Calculated properties

clean (010)-oriented NiSi surface (Pnma convention, b shorter than a and c), surface Si atom (bonded to H, 4 Ni and Si; 0.1 Å above the adsorbate-free surface's top heavy atom) beside reacted trisilylamine (split into H7NSi3 (on Ni and Si), H (on Si) and H (on Ni)), 0.89 nm⁻² coverage by r²SCAN+rVV10 (remark: the thin slab distorts; the surface is metastable, as it has a lower form; other products may be lower) => interatomic distance between bonded Si and H atoms 1.50 Å, shortest Si–Ni bond length 2.28 Å, distance from Si to its farthest bonded Ni neighbor 2.37 Å, silicon–silicon bond length 2.58 Å
a-InGaZnO₄ (6.9 OH/nm²), Si atom (bonded to 3 H and N; one of 2 alike) of intact adsorbed trisilylamine, 0.86 nm⁻² coverage by r²SCAN+rVV10 (remark: one small patch, and a learned potential made the glass; the surface is metastable, as it has a lower form; at best metastable, as a reacted form is lower) => interatomic distance between bonded Si and H atoms 1.49 Å, interatomic distance between bonded Si and N atoms 1.74 Å, vertical distance above the highest heavy atom of the adsorbate-free surface 2.2 Å
amorphous SiO₂ after drying, with 1.4 free OH/nm² and exposed, strained Si centers, Si atom (in C4H12NSi; bonded to 2 H and N, and to O of the surface) of reacted SiH2(NEt2)2 (split into C4H12NSi (on O) and C4H10N (on Si)), 0.69 nm⁻² coverage by r²SCAN+rVV10 (remark: one small patch, and a learned potential made the glass; the surface is metastable, as it has a lower form; other products may be lower) => interatomic distance between bonded Si and H atoms 1.48 Å, interatomic distance between bonded Si and N atoms 1.75 Å, adsorbate–substrate bond distance d(Si–O) 1.62 Å, vertical distance above the highest heavy atom of the adsorbate-free surface -0.2 Å
Si(100)-2×1 surface saturated with H–Si–Si–OH dimers, all oriented the same way within a row, surface Si atom (bonded to H and 2 Si, and to O of the adsorbate; 1.0 Å below the adsorbate-free surface's top heavy atom) beside reacted RuO4 (split into O2Ru (on Si) and 2 × O (on Si)), 0.85 nm⁻² coverage by r²SCAN+rVV10 (remark: other products may be lower) => interatomic distance between bonded Si and H atoms 1.49 Å, shortest Si-Si bond distance 2.33 Å, longest Si–Si bond 2.39 Å, Si–O bond length to the adsorbate 1.66 Å